DFT results

Crystal	Space group	System	Functional	Remark	Result	lab value
Sc3Zn4Si4	Immm	-3.6% uniaxial strain along [010], other dimensions held	PET-OMAD-S (machine-learned potential)	-	strain energy 10.10 meV atom⁻¹; uniaxial tensile stress (negative in compression) -5.888 GPa	-
Li3NbS3Se	R3m	-	PET-OMat-S (machine-learned potential)	-	GH 6.38 GPa; Hill Young's modulus EH 15.97 GPa; elastic modulus C11 18.82 GPa; elastic modulus C12 5.18 GPa; elastic modulus C13 8.64 GPa; elastic modulus C33 14.35 GPa	-
Zr2Nb3CrN6	P3m1	ISPIN = 1	WC	doubtful: it includes the strain energy of another functional's geometry	ΔE vs. ferromagnetic start 214.8 meV per Cr atom	-
CCl3F3Si	C2/m	-	r²SCAN+rVV10+SOC	-	electron effective mass 2.07 m_e	-
EuCa6	R-3	-	DFT-r2SCAN	-	net spin moment 1.15 μB/atom	-
Ba2CoLiN	P4/mmm	same cell size and shape as Ba2CoAgN	r²SCAN+rVV10	-	density of electronic states g(E) within roughly 0.2 eV on either side of the Fermi level 0.503 states/eV per atom; maximum atom-resolved spin moment 0.000 μB	-
Cr2Br7Cl	Cm	same cell size and shape as Mo2Br7Cl	DFT-HSE06	-	computed bandgap energy 1.25 eV	-
CaCuO2	Cmmm	-1.5% biaxial strain in the (010) plane	r²SCAN+D3(BJ)	-	mean atomic volume 11.2 Å^3/atom	-
NiFe3O6	Cmmm	-	r²SCAN+rVV10	not the ground state	computed bandgap energy 0.00 eV	-
Ca5Pt4	C2/m	-	SevenNet-0 (machine-learned potential)	-	formation enthalpy -0.87 eV per atom	-
TlLiHgTe2	I-4m2	-	AM05	-	mean atomic volume 29.2 Å^3/atom	-
MgTiO3	R-3	R-3 ordering, 62% unlike pairs	SCAN+rVV10	doubtful: it includes the strain energy of another functional's geometry	formation enthalpy -3.29 eV per atom	MgTiO3 (geikielite, R-3): formation enthalpy = -375.8 kcal/mol